Calculated properties

At the HSE06+SOC level, η-Ta2N3 in Pnma shows a σ/τ (undoped, 300 K) of 170 ×10¹⁸ per Ω m s, a σ/τ (undoped, 600 K) of 170 ×10¹⁸ per Ω m s and a σ/τ (undoped, 900 K) of 160 ×10¹⁸ per Ω m s.

At the r2SCAN+SOC level, CsAuTe in Pmma shows a σ/τ (undoped, 900 K) of 0.0017 ×10¹⁸ per Ω m s.